DFT results

Task: estimate the r2SCAN result for the (010) surface of monoclinic AgHg2InS4 (Cm, No. 8) (6.2 Å thin film).
Answer: VBM depth below vacuum 5.65 eV

Q: What does HSE06 give for the (100) surface of Sr2ScO3F (P4/nmm) (8.0 Å film)?
A: The calculated direct gap E_g,dir is 4.570 eV.

Q: What does r2SCAN give for P substituting for Cu in delafossite YCuO2 (R-3m) (1 in 13)?
A: The net μ_spin per cell is 2 Bohr magnetons and the maximum spin magnetic moment on a single atom is 0.485 Bohr magnetons.

Task: estimate the r2SCAN result for tetragonal Sr2IrCuO6 (I4/m, No. 87) (remark: not the ground state).
Answer: lattice parameter a 5.393 Å, lattice parameter c 8.400 Å, mass per unit volume 7.164 g/cm^3, mean nearest-neighbor separation 2.069 Å and minimum atomic pair distance r_min 1.935 Å